Simulation summary

According to r2SCAN, NaGdO2 (I41/amd) has an enthalpy of formation of -2.95 eV atom⁻¹.

At the r2SCAN level, ErMo15C8 (P1) shows an enthalpy of formation of -0.14 eV atom⁻¹.

At the r2SCAN level, Li6Zn6V5SbO24 (P1) shows an enthalpy of formation of -2.21 eV atom⁻¹.

According to r2SCAN+rVV10, trigonal silver sulfide (Ag3S) (P-31m) has an enthalpy of formation of 0.00 eV atom⁻¹.

At the r2SCAN level, trigonal bismuth zirconium telluride (BiZr9Te17) (P3m1) shows an enthalpy of formation of -1.00 eV atom⁻¹.

At the r2SCAN level, tetragonal copper titanium nitride (CuTi35N36) (P4/mmm) shows an enthalpy of formation of -1.88 eV atom⁻¹.

According to r2SCAN, cubic copper mercury selenide (Cu3HgSe4) (P-43m) has an enthalpy of formation of -0.18 eV atom⁻¹.

At the r2SCAN+rVV10 level, tetragonal sodium lithium platinum arsenide (Na4Li2PtAs4) (P4/mnc) shows an enthalpy of formation of -0.48 eV atom⁻¹.

According to HSE06, monoclinic lithium copper gallium oxide (LiCuGa2O4) (P2_1) has an enthalpy of formation of -1.70 eV atom⁻¹.

At the r2SCAN level, tetragonal La2NSe (P4/nmm) shows an enthalpy of formation of -1.80 eV atom⁻¹.

According to r2SCAN, rhombohedral GaN3O6 (R-3c) has an enthalpy of formation of -0.44 eV atom⁻¹.

According to r2SCAN, Ti2TaO2N (Pm) has an enthalpy of formation of -2.21 eV atom⁻¹.

According to r2SCAN, monoclinic Al15C4GaO16 (Pm) has an enthalpy of formation of -2.44 eV atom⁻¹.

At the r2SCAN level, monoclinic Hf10La6NaS20Se6 (C2/m) shows an enthalpy of formation of -2.00 eV atom⁻¹.

At the r2SCAN level, monoclinic B3LiN (P2_1/c) shows an enthalpy of formation of -0.45 eV atom⁻¹.

According to r2SCAN+rVV10, monoclinic titanium niobium selenide (TiNb12Se25) (Pm) has an enthalpy of formation of -0.99 eV atom⁻¹.